DFT results

According to PBEsol, Si: silicon with 3 N added, in charge state −1, structure e32ec5 has an energy change from the start of -4.64 eV. According to PBEsol, MgO: MgO with 1 C, 2 O, 1 Ti and 1 H added, and 1 Mg removed, in charge state +1, structure aa7563 has an energy change from the start of 0.77 eV. At the DFT-r2SCAN level, HfO2: monoclinic HfO2 with 1 C and 4 H added, in charge state +2, structure 37822d shows an energy change from the start of -5.15 eV. According to PBEsol, ZrO2: monoclinic ZrO2 with 1 C, 1 N and 1 H added, and 1 O removed, structure adda6c has an energy change from the start of -0.94 eV. At the DFT-r2SCAN level, SiO2: α-quartz with 2 C, 1 O and 2 H added, structure 61fada shows an energy change from the start of -9.27 eV. According to PBEsol, Ge: germanium with 2 C and 1 P added, and 4 Ge removed, in charge state +1, structure 4179a5 has an energy change from the start of -0.12 eV. At the PBEsol level, SiC: 4H-SiC with 1 C and 1 N added, and 2 Si removed, structure 9a528d shows an energy change from the start of -0.30 eV. According to PBEsol, MoSe2: monolayer MoSe2 with 1 F, 2 Mo, 1 O and 2 H added, structure 4c6a62 has an energy change from the start of 1.88 eV. At the PBEsol level, WS2 monolayer with 2 S removed and 1 Au, 1 P and 1 W added (configuration 018710) shows an energy change from the start of -7.85 eV. At the DFT-r2SCAN level, MoS2: monolayer MoS2 with 2 O and 2 H added, and 2 S removed, structure 5e2f5c shows an energy change from the start of -2.61 eV. According to PBEsol, Cu: the Cu(100) surface with 1 Cu and 2 Si added, structure b6c639 has an energy change from the start of -0.90 eV. At the PBEsol level, In2O3: In2O3 with 3 O and 1 H added, in charge state −1, structure a420af shows an energy change from the start of 1.04 eV. According to PBEsol, Ru: the Ru(0001) surface with 1 N, 1 O, 1 Ru and 1 H added, structure 911a2d has an energy change from the start of -1.56 eV. At the PBEsol level, GaN: the GaN(10−10) surface with 1 Mg and 1 O added, structure 42d90c shows an energy change from the start of 0.85 eV. At the DFT-r2SCAN level, Al2O3: α-Al2O3 with 1 Al and 1 H added, in charge state +2, structure 64d459 shows an energy change from the start of -6.65 eV. At the DFT-r2SCAN level, TiN: the TiN(001) surface with 2 O and 1 H added, and 1 N removed, structure 94483c shows an energy change from the start of -0.49 eV. According to PBEsol, C: diamond with 4 H added, in charge state −1, structure 5c9e24 has an energy change from the start of -1.12 eV.